First-principles data

At the rSCAN level, NbRuCo4 (space group F-43m, no. 216) shows a density of states within about 0.2 eV of the Fermi energy of 0.780 states/eV per atom, a spin polarization near the Fermi level of -37.69 % and a largest local magnetic moment (spin contribution) of 1.813 μ_B.

At the r2SCAN meta-GGA level, Ti4Co2AuIn4 (space group P2/m, no. 10) shows a computed E_gap of 0.0 eV.